TmEu2Sn5 (Cmcm) by PBE+U → heat of formation -0.56 eV atom⁻¹
WMo2N3 (No. 164) by PET-MAD-S 1.6 (machine-learned potential) → bulk modulus B_0 308 GPa
LiMnO2 (P-1), -4.5% biaxial strain in the (001) plane by MACE-MPA-0+D3(BJ) (machine-learned potential) → ΔE vs. the undeformed cell 45.99 meV per atom, average in-plane stress (σ_xx + σ_yy)/2 (tensile > 0) -18.07 GPa
ordered Mg0.75Cd0.25O (No. 221), +1% biaxial strain in the (110) plane by WC → ΔE vs. the undeformed cell 2.120 meV per atom, average in-plane stress (σ_xx + σ_yy)/2 (tensile > 0) 3.072 GPa
Li3La (Pm-3m) by SCAN → density of electronic states g(E) within roughly 0.2 eV on either side of the Fermi level 1.324 states/eV per atom, mean Fermi speed 1.322 10⁵ m/s, energy relative to the Fm-3m phase 78.16 meV per atom
ordered GaP0.25As0.75 (No. 38) by r²SCAN → lowest zone-center optical phonon frequency (negative if imaginary) 65.38 cm⁻¹
ordered AlP0.5As0.5 (No. 156), on the lattice of Ga2PAs by PBE → ε_s 11.0
ordered HgS0.6Te0.4 (No. 139) by PET-OMat-S (machine-learned potential) (remark: without LO-TO splitting) → ω_max(Γ) 258 cm⁻¹
Ru2Si (No. 194) by r²SCAN → density of electronic states g(E) within roughly 0.2 eV on either side of the Fermi level 0.877 states/eV per atom, spin polarization ratio near the Fermi energy -47.28 %, maximum atom-resolved spin moment 1.050 μB
PbHg3Se2Te2 (No. 160) by PET-OMat-S (machine-learned potential) → volume per atom 28.2 Å3/atom
ordered ScIn0.5Ga0.5O3 (No. 164) by rev-vdW-DF2 (remark: doubtful: it includes the strain energy of another functional's geometry) → heat of formation -2.65 eV atom⁻¹
AlAs, -4.5% biaxial strain in the (001) plane, other dimensions held by PBE → ΔE vs. the undeformed cell 50.70 meV per atom, average in-plane stress (σ_xx + σ_yy)/2 (tensile > 0) -8.368 GPa